Computed values

The reaction Hf* + 4 F* → Hf vacancy + HfF4(g) at a top Hf atom (originally bonded to 6 F) on amorphous form of HfOF2 (simulation cell with a 1.39 nm² cross-section parallel to the surface) was studied in RPBE//r2SCAN+rVV10 (remark: not checked against measurements; one site of one small amorphous model), where its desorption energy of the etch product equals 0.77 eV.
Within RPBE//r2SCAN+rVV10, the reaction Al(SCH3)* + 2 F* → AlF2(SCH3)(g) at the added Al atom (originally bonded to 5 F) on alpha-AlF3 (01-12) slab with one surplus AlF3 formula unit on the surface (simulation cell with a 1.92 nm² cross-section parallel to the surface) (remark: not checked against measurements) is found to have a desorption energy of the etch product of 1.65 eV.